## 6-atom Zn nucleus on H-terminated Si(111) (1 H per top Si)
r2SCAN+rVV10 results
remark: this method missed its lab check; reactions weren't searched for, so a lower one may exist
energy of the configuration with broken surface bonds relative to the lowest-energy intact one: -1.01 eV

## the gas-phase silylation Mo(N(CH3)2)4 + SiH4 → Mo(N(CH3)2)3(SiH3) + HN(CH3)2
ωB97M-V//ωB97X-D3(BJ) (ωB97X-V for some structures) results
remark: not checked against measurements
ΔH‡(298 K) relative to separated reactants on the singlet surface: 117.7 kJ mol⁻¹

## gas-phase dissociative electron attachment e⁻ + SiH3(CH2SiMe3) → SiH2(CH2SiMe3) + H⁻
B2GP-PLYP-D3(BJ)//ωB97X-D3(BJ) results
remark: not checked against measurements
thermochemical threshold at 0 K: 3.30 eV

## V_O + 2 F near the a-Al2O3/a-InGaZnO4 interface, 5.1 angstroms inside the Al2O3 (amorphous) from interface 1
HISS results
remark: one site in one model; a nearby site is lower; a lower state of another sort isn't counted; a lower structure may be missing; not checked against measurements
E_bind(2 F) referenced to free atoms, positive for binding, at E_F = E_V of a-InGaZnO4: 4.08 eV
energy required to remove 2 F as free atoms, with E_F at the mid-gap of amorphous InGaZnO4: 7.63 eV
total detachment energy of 2 F to free atoms, Fermi level at the conduction band edge of amorphous InGaZnO4: 11.18 eV

## tetragonal P4mm PbTiO3(001) ferroelectric capacitor with Pt(001) electrodes under short-circuit boundary conditions, 17 cation planes thick, ending in TiO2, fcc Pt strained to fit the film, abrupt single-domain model, with Nb in place of all the outermost cations at its top interface
RPBE on r2SCAN+rVV10 geometries results
remark: not checked against measurements; such voltages were far off in lab checks, mostly with the wrong sign
V_bi at D = 0 (top electron barrier minus bottom): -0.14 V

## gaseous GeCl2, name: germanium dichloride
binary-encounter-Bethe (BEB) theory on Hartree-Fock orbitals with an ωB97M-V threshold results
remark: not checked against measurements
electron energy at the ionization cross section maximum: 65 eV

## low-density amorphous InGaZnO4 (5.53 g/cm³), O atom (bonded to 2 In, 1 Ga and 1 Zn at 1.82 to 2.49 Å), non-defective cell, melt-quench realization 2
r²SCAN results
remark: such values missed their lab check; a learned potential made the glass
¹⁷O quadrupole coupling C_Q (eQV_zz/h): 2.96 MHz
asymmetry parameter η of the electric field gradient tensor: 0.79

## gaseous RhI
PBE0-D3(BJ) results
remark: spin-orbit coupling is treated only roughly
dipole moment of the molecule, μ: 4.78 D
HOMO level: -6.39 eV
calculated HOMO-LUMO energy gap: 2.98 eV
zero-point vibrational energy (ZPVE): 1.3 kJ mol⁻¹
standard molar entropy at 298 K: 269 J/(mol K)
strongest IR band position (harmonic): 215 1/cm

## dissociative electron attachment to gas-phase CrO2Cl yielding CrO2⁻ + Cl
PBE0-D3(BJ)//ωB97X-D3(BJ) results
remark: not checked against measurements; the double hybrid and the other functionals disagree
thermochemical threshold at 0 K: 1.02 eV

## Si-Ge bond breaking by F⁻(aq) in SiGe modeled as a SiH3-GeH3 cluster, microsolvated by 3 extra waters, 1 mol/L etchant, associative route
ωB97M-V/C-PCM//B3LYP-D4 results
remark: this method missed its lab check
Gibbs free energy of the reactant complex relative to the separated reactants at 25 °C: 43.9 kJ mol⁻¹
Gibbs free energy change at 25 °C from the separated reactants to transition state 1 (Si-F bond-forming step): 46.4 kJ mol⁻¹
Gibbs free energy of the first intermediate (adduct) relative to the separated reactants at 25 °C: 35.7 kJ mol⁻¹
Gibbs free energy change at 25 °C from the separated reactants to the second intermediate, with the bond broken and a new group bonded to the central atom: 53.4 kJ mol⁻¹
relative Gibbs energy of IM3 at 25 °C (bond broken, new group bound to the center, separated reactants = 0): 45.4 kJ mol⁻¹
fourth transition-state free energy with respect to infinitely separated reactants (hydrogen transfer, 25 °C): 59.9 kJ mol⁻¹

## the gas-phase dissociative ionization e⁻ + Rh(CO)(PH3) → Rh(CO) + PH3⁺ + 2 e⁻
PBE0-D3(BJ)//ωB97X-D3(BJ) results
remark: not checked against measurements
thermochemical threshold at 0 K: 11.18 eV

## P21/c HfO2 with 3.12% of the cations replaced by Sn, zero pressure, one Hf31SnO64 SQS
r2SCAN+rVV10 results
Born effective charge Z* of Sn (average): 4.54 e
Born effective charge Z* of Hf (average): 5.13 e
Born effective charge Z* of O (average): -2.56 e

## the reaction MoOF4* → MoOF3* + F* on Mo(110)
rev-vdW-DF2 results
remark: this method missed its lab check; it probably has a faster way to split
activation energy (E_a) relative to the adsorbed reactant state: 0.18 eV
transition-state energy relative to the gas-phase reactant: -3.43 eV

## amorphous In-Ga-Zn-O (In:Ga:Zn = 2:1:1), Zn atom (bonded to 5 O at 1.98 to 2.22 Å), non-defective cell, melt-quench realization 1
r²SCAN results
remark: such values missed their lab check; a learned potential made the glass
QCC C_Q for Zn-67: 18.1 MHz
asymmetry parameter η of the electric field gradient tensor: 0.30

## acid dissociation [PtCl3(H2O)]⁻ ⇌ [PtCl3(OH)]²⁻ + H⁺ in aqueous solution
ωB97M-V/C-PCM//B3LYP-D4 with no outer waters and a literature proton hydration energy results
remark: the same calculation in ωB97M-V/SMD missed its lab check
pK_a at 25 °C: 8.1

## calcium copper germanide CaCu2Ge2 (I4/mmm, #139), crystal structure from r2SCAN
r2SCAN + SOC + Boltzmann transport with a constant mean free path results
remark: not checked against measurements
transverse Lorentz-force magnetoresistance Δρ/ρ (mean over three axes, B × MFP = 100 T nm): 0.61 %
transverse Lorentz-force magnetoresistance Δρ/ρ (mean over three axes, B × MFP = 1000 T nm): 21 %
orbital LMR at B × MFP = 100 T nm (mean of three axes): 0.20 %
orbital LMR at B × MFP = 1000 T nm (mean of three axes): 8.1 %

## zincblende Ge0.5Si0.5 (F-43m, #216), substitutional cobalt impurity at the germanium site
HSE results
remark: this method missed its lab check
highest stable defect charge state: 0.00 e

## Ga-site vacancy in a freestanding two-dimensional GaSe monolayer
r2SCAN+rVV10 results
remark: not checked against measurements
energy of formation when neutral, from solid gallium: 2.95 eV
formation energy of the neutral defect under Ga-rich conditions: 2.95 eV
formation energy of the neutral defect under Se-rich conditions: 1.69 eV

## monoclinic hafnia (P21/c, #14), substitutional manganese impurity at the hafnium site, charge +1, spin 2, about C1 symmetry, nucleus: O with 1 Mn at 1.93 Å and 2 Hf at 2.14 to 2.24 Å, 1.93 Å from the atom with the most spin
HSE results
remark: the ground state is unsure
¹⁷O A_iso: -0.73 MHz
anisotropic ¹⁷O hyperfine coupling constant b (A∥ = a + 2b): 4.41 MHz
nuclear quadrupole coupling constant of ¹⁷O: -5.25 MHz
η_Q: 0.74
spin-up minus spin-down electron count in the atom's Voronoi cell: 0.045 electrons
local p-channel spin population (PAW-sphere projection): 0.029 electrons

## the antiphase boundary on (0 1 1) with displacement vector 1/2[1 0 0] in fluorite PtAl2
GGA-PBEsol results
remark: not checked against measurements
antiphase boundary energy: 0.414 J/m2

## β-gallium(III) oxide (C2/m, #12), substitutional carbon impurity at the oxygen site, threefold (two tetrahedral Ga neighbors) O site, neutral, C relaxed off the site, 1e20 defects/cm³, 300 K, relaxation-time approximation
PBEsol (partly with r2SCAN force constants) + T-matrix and Boltzmann transport results
remark: the same calculation in r2SCAN missed its lab check
frequency below which phonons carry 50% of the heat: 2.1 THz
phonon mean-free-path threshold below which 50% of heat conduction occurs: 82 nm

## isolated neutral Xe–Ir diatomic system, lowest state found, E(AB) − E(A) − E(B)
scalar-relativistic Hartree-Fock results
remark: not checked against measurements; lacks spin-orbit coupling, which matters here
interaction potential at an internuclear distance of 1.2 Å: 145.3 eV
interaction potential at an internuclear distance of 1.3 Å: 95.84 eV
interaction potential at an internuclear distance of 1.4 Å: 63.24 eV
interaction potential at an internuclear distance of 1.5 Å: 42.15 eV
interaction potential at an internuclear distance of 1.6 Å: 28.35 eV
interaction potential at an internuclear distance of 1.8 Å: 12.90 eV

## polar orthorhombic (Pca21) ZrO2 with Ga on 12.5% of the cation sites and F on 6.25% of the anion sites, stress-free, one quasi-random Zr28Ga4O60F4 cell, single domain, axis 1 the long one and 3 along the polarization as counted from fluorite
GGA-PBEsol results
remark: not checked against measurements
piezoelectric tensor component e31: -2.06 C m⁻²
piezoelectric tensor component e32: -2.27 C m⁻²
piezoelectric tensor component e15: -0.14 C m⁻²
piezoelectric tensor component e24: 0.89 C m⁻²

## EtOH adsorbed on fluorinated monoclinic ZrO2(-111), with 18.0 F per nm², molecular adsorption, coverage 0.75 nm⁻²
RPBE-D3//r2SCAN+rVV10 results
remark: not checked against measurements; the surface is metastable, as it has a lower form; a bond of the surface opens
adsorbate binding energy E_b (more negative = stronger binding): -0.98 eV

## B–O cleavage of [B(OH)3-OSiH3]⁻(aq) by HF2⁻(aq) (borosilicate glass cluster model), microsolvated by 3 additional H2O, c(etchant) = 1 mol/L, dissociative path
ωB97M-V/C-PCM//B3LYP-D4 results
remark: this method missed its lab check; continuum solvation is poor at so high a charge
Gibbs free energy of the reactant complex relative to the separated reactants at 25 °C: 14.8 kJ mol⁻¹
Gibbs energy of the first transition state relative to the separated reactants (B-O breaks and H transfer, 25 °C): 38.7 kJ/mol
G_INT − ΣG(isolated reactants) at 25 °C for the bond-broken intermediate with the vacated site unoccupied: -2.6 kJ mol⁻¹
relative free energy of TS2 at 25 °C (B-F bond formation, separated reactants taken as zero): 32.9 kJ mol⁻¹
Gibbs energy ΔG of the post-reactive complex relative to the reactants at infinite separation (25 °C): 5.8 kJ mol⁻¹

## OH-covered wurtzite CoO(0001) (5.7 bridging OH/nm²) as a model for the native oxide on Co, reaction C6H6N* + H* → aniline at a full inhibitor layer of aniline (bound by aniline + OH* → C6H6N* + H2O; 3.6 per nm²), in-plane cell area 1.40 nm²
r2SCAN+rVV10 results
remark: this method missed its lab check on layers' densities and losses
energy change of reaction, with the products still adsorbed: 0.59 eV

## O-site co-substituted SrTiO3 perovskite (1 N + 1 F, 4-f.u. cell), most favorable arrangement found, cell and ions relaxed, space group Pm, pseudo-cubic axes with a ≤ b ≤ c, monodomain fixed-strain response at 0 K
DFT-LDA results
remark: the same calculation in r2SCAN+rVV10 missed its lab check; functionals give different space groups; the cell is polar, so this may be a frozen ferroelectric's response; omits the quantum motion that keeps real SrTiO3 non-polar
avg. static dielectric constant κ: 100
static κ along the a axis: 98.3
total (electronic + ionic) dielectric constant along b: 91.7
static permittivity parallel to the c axis: 110

## TaI3(ads) → TaI2(ads) + I(ads) on Al-terminated Al3Ta(110)
harmonic transition-state theory on RPBE//rev-vdW-DF2 results
log10 of the forward rate coefficient in s⁻¹ at 200 °C: 9.1
log10 of the forward rate coefficient in s⁻¹ at 300 °C: 9.6
log10 of the forward rate coefficient in s⁻¹ at 400 °C: 10.0
log10 of the reverse rate constant in s⁻¹ at 300 °C, per site at unit coverages: 8.2

## the gas-phase reaction [TaCl5]2 → 2 TaCl5
a collision-limit estimate on PBE0-D3(BJ) results
remark: not checked against measurements
upper bound on log10(k∞/s⁻¹) at 200 °C: 12.6

## CoCl(AsH3) + Cl⁺ + 2e⁻ channel in the electron ionization of gas-phase CoCl2(AsH3)
r2SCAN-D4//ωB97X-D3(BJ) results
remark: not checked against measurements
thermochemical threshold at 0 K: 16.59 eV

## an isolated pair of neutral Fe and Sr atoms, lowest electronic state found, head-on collision, by centre-of-mass energy
scalar-relativistic Hartree-Fock results
remark: not checked against measurements
distance of closest approach at 3 eV: 2.283 angstrom
distance of closest approach at 10 eV: 1.705 angstrom
distance of closest approach at 30 eV: 1.334 angstrom
distance of closest approach at 100 eV: 1.028 angstrom
distance of closest approach at 300 eV: 0.806 angstrom
distance of closest approach at 1000 eV: 0.584 angstrom

## F-for-O substitution in amorphous Ga-Zn oxide with 1 Ga to every 2 Zn, O site, original bond lengths 1.85 Å (Ga) and 1.97, 2.02, 2.12 Å (Zn)
HISS results
remark: a learned potential made the glass; not checked against measurements; one site in one model
transition level (1+/1-) below E_c: 0.10 eV